r²SCAN gives Ba on Si's site in Si2CN4 (space group Aea2) a Ba–N nearest-neighbour bond length for charge 0 of 2.61 angstrom, a Δr(Ba) from the lattice site, q = 0 of 1.70 angstrom, a Ba–N nearest-neighbour bond length for charge -1 of 2.53 angstrom, a Δr(Ba) from the lattice site, q = -1 of 1.55 angstrom, a Ba–N nearest-neighbour bond length for charge -2 of 2.52 angstrom and a Δr(Ba) from the lattice site, q = -2 of 1.35 angstrom.

B3LYP-D4/C-PCM predicts that the third transition state in the aqueous cleavage of the Si-O bond of Si(OSiH3)2(CH3)-OSiH3 (a cluster model of a low-k organosilicate) by HF with H3O⁺ (3 further explicit waters, etchant at 1 mol/L, its parts already together, associative path; at this point: Si-O breaks) has an interatomic distance r(Si-O) for the bond to the departing group of 2.209 angstrom and an abs(ν_imag) of 67 cm⁻¹.

r²SCAN gives a Ga vacancy near the interface of pseudomorphic Al0.5Ga0.5N on GaN(0001) (3.5 Å into the Al0.5Ga0.5N from interface 2, the N face, (000-1), of GaN against Al0.5Ga0.5N, at a site bonded to 4 N, Fermi level at the VBM of GaN, against α-Ga) (remark: one site in one model; a broken-symmetry spin state; not checked against measurements) an E_f (q = +1) of 7.58 eV.

r²SCAN on HSE06 geometries predicts that carbon substituting for oxygen neighboring chlorine substituting for oxygen (CO–ClO) in beta-Ga2O3 (space group C2/m, no. 12) (charge 0, spin 1/2, on the O site with 3 Ga at a mean 1.91 Å and the O site with 4 Ga at a mean 2.01 Å, about Cs symmetry, nucleus: O with 3 Ga at 1.83 to 1.96 Å, 2.98 Å from the atom with the most spin, mean of 2 alike) (remark: this charge is never the stable one) has a CQ(¹⁷O) of 5.32 MHz and an integrated spin magnetization in the atom's Voronoi volume of 0.039 electrons.